Simulation summary

compound, symmetry, system, functional, result
OsCs2Cl6, "Fm-3m, no. 225", "neutral osmium vacancy defect (Vac(Os)), supercell size: 36 atoms", vdW-DF2, density of states within about 0.4 eV of the Fermi level 0.727 states/eV per atom; spin polarisation near the Fermi level -14.34 %; net spin moment of the cell 7.562 μB; largest spin moment on one atom 1.788 μB
TaWC, P-3m1, -, WC, density of states within about 0.4 eV of the Fermi level 0.350 states/eV per atom
2H-TaS2, "P6_3/mmc, no. 194", -, DFT-LDA, density of states within about 0.4 eV of the Fermi level 0.645 states/eV per atom
Ni4Pd4Pt, "I4/mmm, no. 139", "cobalt on the nickel site (Co(Ni)), 1 of 12 replaced", r2SCAN+rVV10, density of states within about 0.4 eV of the Fermi level 0.976 states/eV per atom; spin polarisation near the Fermi level -69.86 %; net spin moment of the cell 17.53 μB; largest spin moment on one atom 2.277 μB
Co3PdSiGe3, "Cm, no. 8", "platinum on the palladium site (Pt(Pd)), 1 of 4 replaced", DFT (PBEsol), density of states within about 0.4 eV of the Fermi level 0.566 states/eV per atom
Mn2Ge, "Fmmm, no. 69", -, rev-vdW-DF2, density of states within about 0.4 eV of the Fermi level 1.046 states/eV per atom; spin polarisation near the Fermi level -5.53 %; largest spin moment on one atom 3.039 μB
Zr2Pd9Zn, P4/mmm, -, mBEEF, density of states within about 0.4 eV of the Fermi level 0.489 states/eV per atom
Cu2SiSe4, "I-42m, no. 121", -, DFT-LDA, density of states within about 0.4 eV of the Fermi level 0.678 states/eV per atom
V7Rh, I4/mmm, "Zr substituting for V (next to 1 Rh and 13 V), 1 in 28", HSE12, density of states within about 0.4 eV of the Fermi level 0.681 states/eV per atom
TaSnTiSe6, "P3m1, no. 156", "aluminum on the tin site (Al(Sn)), 1 of 4 replaced", rVV10, density of states within about 0.4 eV of the Fermi level 0.435 states/eV per atom
PtRhYSi2, "I-4m2, no. 119", "neutral oxygen interstitial (O(i)), supercell size: 25 atoms", r2SCAN+D3(BJ), density of states within about 0.4 eV of the Fermi level 0.459 states/eV per atom
GaCoFeSi, "F-43m, no. 216", "neutral gallium-on-iron antisite defect (Ga(Fe)), supercell size: 32 atoms", DFT-LDA, density of states within about 0.4 eV of the Fermi level 0.587 states/eV per atom; spin polarisation near the Fermi level 14.44 %; net spin moment of the cell 2.494 μB; largest spin moment on one atom 0.308 μB
NbZr3C4, "Cmmm, no. 65", "manganese on the zirconium site (Mn(Zr)) (site 1 of 2), 1 of 12 replaced", BEEF-vdW, density of states within about 0.4 eV of the Fermi level 0.289 states/eV per atom; spin polarisation near the Fermi level 7.07 %; net spin moment of the cell 2.96 μB; largest spin moment on one atom 2.964 μB
Cu2ScMg, "Fm-3m, no. 225", "cadmium on the magnesium site (Cd(Mg)), 1 of 8 replaced", SOGGA, density of states within about 0.4 eV of the Fermi level 0.622 states/eV per atom
PbPtAsO6, "P312, no. 149", "neutral oxygen vacancy defect (Vac(O)), supercell size: 27 atoms", r2SCAN meta-GGA, density of states within about 0.4 eV of the Fermi level 0.235 states/eV per atom
Pt2Sn3, P63/mmc, "Cd substituting for Sn (10-fold site), 4.17% Cd", r2SCAN+SOC, density of states within about 0.4 eV of the Fermi level 0.311 states/eV per atom
W2SiN, P2, -, DFT (PBEsol), density of states within about 0.4 eV of the Fermi level 0.400 states/eV per atom; shear modulus (Hill average) 91.25 GPa; Young's modulus (Hill average) 246.8 GPa; Poisson's ratio (Hill average) 0.352; longitudinal speed of sound in a polycrystal 5.460 km/s; transverse speed of sound in a polycrystal 2.609 km/s
MoSi7C8, "I-4m2, no. 119", -, r2SCAN+D3(BJ)-ATM, density of states within about 0.4 eV of the Fermi level 0.074 states/eV per atom; spin polarisation near the Fermi level 52.49 %; largest spin moment on one atom 1.097 μB
CdPd5P, "P4/mmm, no. 123", "neutral nitrogen interstitial (N(i)), supercell size: 28 atoms", SCAN+rVV10, density of states within about 0.4 eV of the Fermi level 0.318 states/eV per atom
anti-CdI2-type Ti2O, P-3m1, "Pb substituting for Ti, 1 in 18", DFT (PBEsol), density of states within about 0.4 eV of the Fermi level 0.459 states/eV per atom
Al3PdMg3Ge2, "P-62m, no. 189", "arsenic on the germanium site (As(Ge)), x_As = 25%", DFT (PBEsol), density of states within about 0.4 eV of the Fermi level 0.222 states/eV per atom
Rh6MgSi4, "P-6m2, no. 187", -, DFT (PBEsol), density of states within about 0.4 eV of the Fermi level 0.385 states/eV per atom
La5Rh2Ge, Fmmm, "Ga substituting for Ge, 1 in 4", DFT (PBEsol), density of states within about 0.4 eV of the Fermi level 0.934 states/eV per atom
ScTi7Ni4, Cm, far pair, HSE06 hybrid DFT, density of states within about 0.4 eV of the Fermi level 0.569 states/eV per atom
RuLaGe3, "I4mm, no. 107", "silicon on the germanium site (Si(Ge)) (5-fold site), 1 of 15 replaced", DFT (PBEsol), density of states within about 0.4 eV of the Fermi level 0.390 states/eV per atom
AlCo2Si2, "P-3m1, no. 164", -, HISS, density of states within about 0.4 eV of the Fermi level 0.213 states/eV per atom
Ta5Nb3C2N2, P3m1, "V substituting for Nb (site 1 of 3), 1 in 12", r2SCAN+rVV10, density of states within about 0.4 eV of the Fermi level 0.376 states/eV per atom
Hf3TiC2N2, P4/mmm, -, r2SCAN+SOC, density of states within about 0.4 eV of the Fermi level 0.274 states/eV per atom
SrMgLaIn, F-43m, "neutral Mg-on-La antisite, 32-atom cell", r2SCAN-L, density of states within about 0.4 eV of the Fermi level 0.667 states/eV per atom
AgAu6, "P4/mmm, no. 123", "platinum on the gold site (Pt(Au)) (12-fold site), 1 of 24 replaced", r2SCAN meta-GGA, density of states within about 0.4 eV of the Fermi level 0.263 states/eV per atom
AlTi3C2, "P6_3/mmc, no. 194", "boron on the carbon site (B(C)), 1 of 16 replaced", optB88-vdW, density of states within about 0.4 eV of the Fermi level 0.347 states/eV per atom
Ta5B2Ge, "Fmmm, no. 69", "hafnium on the tantalum site (Hf(Ta)) (4-fold site), 1 of 20 replaced", HISS, density of states within about 0.4 eV of the Fermi level 0.275 states/eV per atom